Task: estimate the ωB97X-D3(BJ) result for the post-reaction complex of the ligand exchange AlF$_{3}$ + Ga(CH$_{3}$)$_{3}$ → Al(CH$_{3}$)F$_{2}$ + Ga(CH$_{3}$)$_{2}$F in the gas phase (2S+1 = 1).
Answer: Ga-F distance (bond that the reaction forms) 2.01 Å and Ga-F Mayer bond order (bond that the reaction forms) 0.39